Formula, Symmetry, Theory, Result
Co2Pt3Cu, "P4/mmm, No. 123", mTASK, density of states within about 0.4 eV of the Fermi energy 0.668 states/eV per atom; spin polarization around the Fermi energy -55.12 %; largest on-site spin moment 2.311 μ_B
MgHfPd2, "Cmmm, No. 65", DFT-r2SCAN, cell length a 4.617 angstrom; cell length b 4.622 angstrom; unit-cell edge length c 6.526 angstrom; calculated density 9.913 g/cc; average nearest-neighbor distance 2.811 angstrom; average distance between Pd and its 14 nearest neighbours 3.015 angstrom